Compound	System	Theory	Remark	Result
N on O's site with added H near the interface of amorphous Al2O3 on amorphous InGa3Zn2O8	2.5 Å into the amorphous InGa3Zn2O8 from interface 1	HISS	one site in one model; a metastable level in HSE06; the passivant doesn't stay bonded at the defect; includes a wider rearrangement of the stack; the same calculation in HSE06 missed its lab check	transition level above valence band of amorphous InGa3Zn2O8 (+1/0) 1.38 eV
C substituting for O, with H added, near the a-HfO2/a-InGa3Zn2O8 interface	depth in a-InGa3Zn2O8 = 1.9 Å, relative to interface 1	TASK	one site in one model; the glass itself may hold the carrier; the passivant doesn't stay bonded at the defect; includes a wider rearrangement of the stack; its depth differs with its charge; the same calculation in HSE06 missed its lab check	transition level above valence band of amorphous InGa3Zn2O8 (+5/-1) 2.29 eV